Computed values

Formula; Space group; Functional; Volumetric mass density [g/cm³]; Average nearest-neighbor distance [angstrom]; a-axis length [angstrom]; Mean distance d_avg of the 3 nearest atoms from the Cl site [angstrom]
PbSnCl4; No. 166; rev-vdW-DF2; 4.311; 2.900; 4.332; 2.900